Simulation summary

Task: estimate the DD-PBE0 on HSE06 geometries result for B on Mg's site next to Ti on Mg's site in MgO (Fm-3m) (charge +2, spin 1/2, about C1 symmetry, nucleus: Mg with 6 O at 2.07 to 2.24 Å, 2.94 Å from the atom with the most spin).
Answer: quadrupole coupling eQVzz/h of ²⁵Mg 5.71 MHz and net spin on the atom (in its Voronoi cell) 0.002 electrons

Q: What does HSE06 give for a Mg-on-B substitution in BN (boron nitride) (F-43m) (charge 0, spin 1/2, about C3v symmetry, nucleus: Mg with 4 N at 1.82 to 1.87 Å, part of the defect, 1.87 Å from the atom with the most spin)?
A: The quadrupole coupling eQVzz/h of ²⁵Mg is 17.4 MHz, the field-gradient asymmetry η is 0.00, the net spin on the atom (in its Voronoi cell) is 0.026 electrons, the net s spin on the atom (in its PAW sphere) is -0.004 electrons, the net p spin on the atom (in its PAW sphere) is 0.016 electrons and the net d spin on the atom (in its PAW sphere) is 0.010 electrons.

Task: estimate the PBEsol on HSE06 geometries result for a pair made of an O-on-N substitution and a Mg-on-Al substitution in AlN (aluminum nitride) (charge +1, spin 1/2, about Cs symmetry, nucleus: Mg with 3 N at 1.98 to 2.21 Å and 1 O at 2.02 Å, part of the defect, 2.21 Å from the atom with the most spin) (remark: the sign means little, as η is near 1).
Answer: quadrupole coupling eQVzz/h of ²⁵Mg -14.2 MHz